- intermetallic Pd<sub>3</sub>Co in P6<sub>3</sub>/mmc, biaxially strained by +1.5% in the (0001) plane: DFT-LDA DOS near E<sub>F</sub> (about ±0.2 eV) 1.460 states/eV per atom, spin polarisation near the Fermi level -75.52 %, maximum spin magnetic moment on a single atom 2.116 Bohr magnetons; vs measured: unstrained Pd3Co (phase not stated): ordered moment = 1.92 μB (for Co, neutron diffraction)
- intermetallic AuAg<sub>6</sub> in R-3m, under 7.5 GPa pressure: WC DOS near E<sub>F</sub> (about ±0.2 eV) 0.271 states/eV per atom
- intermetallic ScAgGa in P-6m2: HSE06 hybrid DFT DOS near E<sub>F</sub> (about ±0.2 eV) 0.409 states/eV per atom, Fermi velocity averaged over the Fermi surface 7.728 10⁵ m/s
- intermetallic Sr<sub>2</sub>TiPt<sub>4</sub>Ga<sub>3</sub> in P-4m2: DFT (PBEsol) DOS near E<sub>F</sub> (about ±0.2 eV) 0.672 states/eV per atom
- Ca2PdAu3In2 in P3m1, at 2 GPa: DFT-LDA DOS near E<sub>F</sub> (about ±0.2 eV) 0.459 states/eV per atom
- hafnium niobium telluride (Hf<sub>2</sub>NbTe<sub>6</sub>) in C2/m: r2SCAN+D3(BJ) DOS near E<sub>F</sub> (about ±0.2 eV) 0.471 states/eV per atom, G<sub>H</sub> 16.07 GPa, modulus of elasticity (Hill average) 40.52 GPa, Hill-averaged Poisson ratio 0.261
- UAsS in I4/mmm: HSE06 hybrid DFT DOS near E<sub>F</sub> (about ±0.2 eV) 0.393 states/eV per atom, spin polarisation near the Fermi level 68.21 %, maximum spin magnetic moment on a single atom 2.505 Bohr magnetons; vs measured: UAsS (ZrSiS type, P4/nmm): ordered moment = 1.2 μB (for U)
- intermetallic Rh<sub>7</sub>Sn<sub>3</sub> in C2/m, +3% strain along [010], no Poisson relaxation: r2SCAN meta-GGA DOS near E<sub>F</sub> (about ±0.2 eV) 0.675 states/eV per atom, strain energy per atom 11.53 meV per atom, uniaxial stress σ (positive in tension) 7.813 GPa